Formula  Space group  System  Method  Remark  Result
tetragonal Rh5Ni4 intermetallic  I4/mmm  (001)-oriented surface, 7.3-Å-thick slab  r²SCAN  -  density of states within about 0.2 eV of the Fermi level 1.153 states/eV per atom; spin polarisation near the Fermi level -50.71 %; largest spin moment on one atom 1.085 μB
tetragonal Ir2Co3 intermetallic  I4/mmm  (110)-oriented surface, 5.6-Å-thick slab  HSE06  -  density of states within about 0.2 eV of the Fermi level 0.426 states/eV per atom; spin polarisation near the Fermi level -16.60 %; largest spin moment on one atom 2.150 μB
hexagonal strontium palladium phosphide SrPdP(11-20) surface  P-6m2  6.1-Å-thick slab  r2SCAN+D3(BJ)-ATM+SOC  -  density of states within about 0.2 eV of the Fermi level 0.998 states/eV per atom
Sc4PtAu2Zn  R-3m  (11-20) surface, 4.7 Å film  r2SCAN+SOC  -  density of states within about 0.2 eV of the Fermi level 0.858 states/eV per atom
tetragonal CaMg5Y4 intermetallic  P4/mmm  (101)-oriented surface, 11.1-Å-thick slab  SOGGA  -  density of states within about 0.2 eV of the Fermi level 1.251 states/eV per atom
tetragonal zirconium nickel germanide Zr4NiGe(100) surface  I422  6.5-Å-thick slab  HSE06  -  density of states within about 0.2 eV of the Fermi level 0.628 states/eV per atom
PtAu5Cu6  Immm  (001) surface, 17.7 Å film  r2SCAN+SOC  -  density of states within about 0.2 eV of the Fermi level 0.275 states/eV per atom
tetragonal VAu3 intermetallic  P4/nmm  (100)-oriented surface, 7.8-Å-thick slab  r²SCAN  -  density of states within about 0.2 eV of the Fermi level 0.534 states/eV per atom
triclinic Cu7GaAl4 intermetallic  P-1  (001)-oriented surface, 19.0-Å-thick slab  PBEsol  -  density of states within about 0.2 eV of the Fermi level 0.293 states/eV per atom
cubic AuSnBi intermetallic  F-43m  -  r²SCAN  doubtful  density of states within about 0.2 eV of the Fermi level 0.371 states/eV per atom
tetragonal barium platinum germanide BaPtGe3(100) surface  I4mm  4.6-Å-thick slab  HSE06  -  density of states within about 0.2 eV of the Fermi level 0.523 states/eV per atom
tetragonal barium copper germanide BaCuGe3  I4mm  -  r2SCAN+SOC  -  density of states within about 0.2 eV of the Fermi level 0.199 states/eV per atom
tetragonal La2AgCu intermetallic  P4/mmm  -  r²SCAN  -  density of states within about 0.2 eV of the Fermi level 0.910 states/eV per atom; mean Fermi velocity 4.151 10⁵ m/s
CaYIr2Ga  Imm2  (100) surface, 10.1 Å film  r²SCAN  -  density of states within about 0.2 eV of the Fermi level 0.445 states/eV per atom
Nb2Mo2CN3  P2/m  (110) surface, 12.7 Å film  r2SCAN+rVV10  -  density of states within about 0.2 eV of the Fermi level 0.453 states/eV per atom
tetragonal Ta2Pt intermetallic  I4/mmm  (110)-oriented surface, 9.9-Å-thick slab  vdW-DF-C09  -  density of states within about 0.2 eV of the Fermi level 1.069 states/eV per atom
orthorhombic NiCu3 intermetallic  Pmmn  (001)-oriented surface, 17.2-Å-thick slab  r2SCAN+rVV10  -  density of states within about 0.2 eV of the Fermi level 0.425 states/eV per atom
orthorhombic tantalum vanadium silicide TaV2Si6  C222  -  PBEsol  -  density of states within about 0.2 eV of the Fermi level 0.494 states/eV per atom; shear modulus (Hill average) 151.8 GPa; Young's modulus (Hill average) 359.2 GPa; Poisson's ratio (Hill average) 0.183; longitudinal speed of sound in a polycrystal 7.858 km/s; transverse speed of sound in a polycrystal 4.892 km/s
Ca2Pd4InSn  -  (10-10) film, about 8 Å thick, with Eu for the outermost Ca  PBEsol  -  density of states within about 0.2 eV of the Fermi level 1.162 states/eV per atom; spin polarisation near the Fermi level 57.96 %; largest spin moment on one atom 6.833 μB
Y2Cu2Ga  C2/c  (010) surface, 5.4 Å film  r²SCAN  -  density of states within about 0.2 eV of the Fermi level 0.889 states/eV per atom
PtAl2  -  (311) film, about 7 Å thick  HISS  -  density of states within about 0.2 eV of the Fermi level 0.418 states/eV per atom
CaMg2Cu2  -  (010) film, about 9 Å thick (on the ordered crystal's own axes), with Cd for the outermost Mg  LDA  doubtful  density of states within about 0.2 eV of the Fermi level 0.465 states/eV per atom
Au2Ag3In2  C2/m  (100) surface, 9.6 Å film  WC  -  density of states within about 0.2 eV of the Fermi level 0.326 states/eV per atom
Pd4Cu3Ga2 intermetallic  -  thin (10-10)-oriented layer, thickness ≈ 7 Å, indices referred to the ordered cell  PBEsol  -  density of states within about 0.2 eV of the Fermi level 0.375 states/eV per atom
tetragonal TiNb7 intermetallic  I4/mmm  (100)-oriented surface, 6.9-Å-thick slab  r2SCAN+SOC  -  density of states within about 0.2 eV of the Fermi level 1.349 states/eV per atom
orthorhombic FeCoPBr  Pmm2  two-dimensional crystal, 2 monolayers  rev-vdW-DF2  -  density of states within about 0.2 eV of the Fermi level 0.695 states/eV per atom
orthorhombic ScZr2In3 intermetallic  Cmmm  (100)-oriented surface, 13.2-Å-thick slab  HSE06  -  density of states within about 0.2 eV of the Fermi level 0.641 states/eV per atom
monoclinic AgCu9 intermetallic  C2/m  (100)-oriented surface, 16.2-Å-thick slab  PBEsol  -  density of states within about 0.2 eV of the Fermi level 0.266 states/eV per atom
hexagonal Ir3Co intermetallic  P-6m2  (11-20)-oriented surface, 8.1-Å-thick slab  HSE06  -  density of states within about 0.2 eV of the Fermi level 0.652 states/eV per atom; spin polarisation near the Fermi level -0.51 %; largest spin moment on one atom 2.324 μB
HfSeTe  C2/m  sheet, 1 layer  LDA  -  density of states within about 0.2 eV of the Fermi level 0.162 states/eV per atom
rhombohedral zinc rhodium fluoride ZnRhF6(10-10) surface  R-3  7.2-Å-thick slab  PBEsol  -  density of states within about 0.2 eV of the Fermi level 0.660 states/eV per atom; spin polarisation near the Fermi level -94.80 %; largest spin moment on one atom 0.641 μB
SrRhZn  P4/nmm  -  r2SCAN+rVV10+SOC  -  density of states within about 0.2 eV of the Fermi level 0.424 states/eV per atom